First-principles data

r2SCAN+rVV10 predicts that tetragonal Nb5Ge3(110)/t-HfO2(100) (remark: this method failed a lab check: work of separation) has a separation work of 2.25 J/m^2.